DFT results

CaMgGe [No. 129] by MACE-MPA-0 (machine-learned potential) → highest zone-centre vibration of the computed cell 277.9 cm⁻¹
PdIn₂ [No. 140] by LDA → volume 20 Å³ per atom
CsKPdI4 [Pmmm] by HSE06 → highest zone-centre vibration of the computed cell 208.0 cm⁻¹
Mg2Cd3S4Se [Imm2], on the lattice of Mg2Zn3S4Se by HSE06 → theoretical smallest direct gap 3.158 eV
Cd₂PbO₄ [No. 12] by AM05 → theoretical band gap 0.3 eV [experimental value: Cd2PbO4 (amorphous): optical gap 1.8 eV]
MgHf₃N₄ [No. 221], strained +3.6% in shear between [001] and [110] by GAM (remark: without LO-TO splitting) → highest zone-center phonon frequency 507 cm⁻¹
Hf₂SnS₆ [No. 164], pressurized to 0.5 GPa by M08-HX → theoretical band gap 4.3 eV
CaSb [No. 194] by PBEsol → elastic constant C44 25.28 GPa, Poisson's ratio (Hill average) 0.291, longitudinal speed of sound in a polycrystal 3.972 km/s, transverse speed of sound in a polycrystal 2.157 km/s, elastic Debye temperature 226.8 K